a-SiMgOx (Si:Mg = 71:29) | HSE06 (remark: a learned potential made the glass) | calculated electronic band gap taking tail states into account: 5.47 eV
a-SiAlOx (Si:Al = 73:27) | HSE06 (remark: a learned potential made the glass) | calculated electronic band gap taking tail states into account: 6.03 eV
a-AlMgSiOx (Al:Mg:Si = 50:36:14) | HSE06 (remark: a learned potential made the glass) | calculated electronic band gap taking tail states into account: 5.05 eV
a-SiTaOx (Si:Ta = 74:26) | HSE06 (remark: a learned potential made the glass) | calculated electronic band gap taking tail states into account: 5.40 eV
a-SiO2-TiO2 (molar ratio 95:5) | HSE06 (remark: a learned potential made the glass) | calculated electronic band gap taking tail states into account: 5.72 eV
a-Si-Al-O-N (cation ratio Si:Al = 60:40, N/(N+O) = 0.3) | HSE06 (remark: a learned potential made the glass) | calculated electronic band gap taking tail states into account: 4.66 eV
a-Al-Si-O-N (cation ratio Al:Si = 55:45, N/(N+O) = 0.11) | HSE06 (remark: a learned potential made the glass) | calculated electronic band gap taking tail states into account: 4.98 eV
amorphous Mg50Al30Si20 oxide | HSE06 (remark: a learned potential made the glass) | calculated electronic band gap taking tail states into account: 4.94 eV